Calculated properties

Q: What does hybrid DFT (HSE06) give for Re_Mo defect in a free-standing 2H-MoS<sub>2</sub> monolayer (remark: r2SCAN+rVV10 and HSE06 give different structures; such sites, shapes and spins missed their lab check)?
A: The nearest-neighbour Re–S distance in charge state 0 is 2.35 angstrom and the Bader partial charge on the Re atom, cell charge 0 is 1.05 e.